Computed values

InAlN2 in P-4m2
functional: MACE-MPA-0 (machine-learned potential)
atomic volume: 12.9 Å^3/atom

SnSSe, two-dimensional structure
functional: PET-MAD-S 1.6 (machine-learned potential)
E_f: -0.44 eV/atom

Sb4TeSe in P-3m1
functional: SevenNet-0 (machine-learned potential)
incompressibility: 35 GPa

Li2TaNbO6 in C2, +1% uniaxial strain along [010]
functional: WC
strain-induced change in total energy: 0.602 meV atom⁻¹
tension-positive uniaxial stress: 1.647 GPa

ZrHf3O8 in I-42d
functional: DFT (PBE)
D_calc: 7.260 g/cc
mean nearest-neighbour (NN) spacing: 2.076 Å
cell parameter a: 5.692 Å
unit-cell parameter c: 21.31 Å

KNa2AuO2 in I4mm
functional: PBEsol+D4
remark: without LO-TO splitting
top zone-centre optical mode: 590 cm^-1

HfTi3Se5O3 in Pmm2, at 9 GPa
functional: DFT (PBE)
calculated Eg: 0.00 eV

Sc2AlP3 in P-6m2, at 5 GPa
functional: LDA (VWN)
electronic density of states near the Fermi level (within about 0.2 eV): 0.197 states/eV per atom

W4Se5Te3 in P3m1, -1% uniaxial strain along [1-100]
functional: DFT-LDA
mh* (harmonic average over directions): 1.042 m_0

manganese(II) telluride in P63/mmc, +2.4% biaxial strain in the (0001) plane, other dimensions held
functional: DFT-LDA
magnetic moment per atom: 0.97 μB per atom

TeMoO6, two-dimensional structure, on the lattice of WMoO6
functional: r2SCAN meta-GGA
remark: doubtful
E_vac − EF: 9.91 eV

In2S2Te in I4/mmm
functional: r2SCAN meta-GGA
electronic density of states near the Fermi level (within about 0.2 eV): 0.769 states/eV per atom

B1 lanthanum nitride, +2.4% uniaxial strain along [001]
functional: DFT (PBEsol)
D_calc: 6.947 g/cc
mean nearest-neighbour (NN) spacing: 2.608 Å
d_min(N–first shell): 2.608 Å
d_max from N to its first coordination shell: 2.687 Å
mean transverse normal strain: -0.612 %
experiment: unstrained LaN (Fm-3m): density 6.813 g/cm³ (X-ray)

Sn2PbSiO8 in I-4m2
functional: revPBE
remark: doubtful: the gap is so narrow that the bands may be crossed or inverted
calculated smallest direct gap: 0.234 eV

Hf6C5N in P-3m1
functional: LAK
electronic density of states near the Fermi level (within about 0.4 eV): 0.124 states/eV per atom

CaSb2O6 in P-31m, on the lattice of PbSb2O6
functional: GLLB-SC
CBM effective mass: 0.50 m_0